Oxygen at the antimony position in cubic GaSb (M_tot = 0 μ_B at q = +1, M_tot = 1 μ_B at q = 0) was studied in DD-r2SCAN (remark: one charge is never the lowest (negative U)), where its mass-weighted displacement ΔQ between charge states +1 and 0 equals 5.43 amu^½ Å and its max. atomic displacement, +1/0 equals 0.59 Å.